With G0W0@ωB97X-D3(BJ)//ωB97X-D3(BJ), we obtain for gaseous SbEt3 (name: triethylantimony) (remark: not checked against measurements) a BE of occupied level 14 (levels counted from the highest, degeneracies grouped) of 23.8 eV and a BE of occupied level 15 (levels counted from the highest, degeneracies grouped) of 24.3 eV.
Calculations on gaseous AlH(NMe2)2 (name: bis(dimethylamido)hydridoaluminium) with G0W0@ωB97X-D3(BJ)//ωB97X-D3(BJ) (remark: not checked against measurements) yield a BE of occupied level 14 (levels counted from the highest, degeneracies grouped) of 20.1 eV, a BE of occupied level 15 (levels counted from the highest, degeneracies grouped) of 22.8 eV and a BE of occupied level 16 (levels counted from the highest, degeneracies grouped) of 27.3 eV.